DFT results

Within TASK on r²SCAN+rVV10 geometries, γ-InSe (R3m) with Zn on 6.25% of the In sites (1.1×10²¹ cm⁻³) (bulk layered crystal, periodic array of neutral dopants, site beside 3 Se and 1 In (in its layer's lower half, along z), at the undoped r2SCAN+rVV10 lattice, site symmetry 3m, no spin-orbit coupling) (remark: the same calculation in HSE06 missed its lab check; another form is close in energy, and other methods may prefer it) is found to have a computed energy gap change of the dopant-free host with an equal number of holes in a homogeneous neutralizing background of 0.036 eV, an optical gap widening in a charged cell of the undoped host with as many holes and a uniform negative background of 0.928 eV, a Drude effective mass of the pure host with as many valence-band holes on a homogeneous negative background of 0.699 m_e and a ħω_p (unscreened, undoped host with jellium background, equal hole density) of 1.45 eV.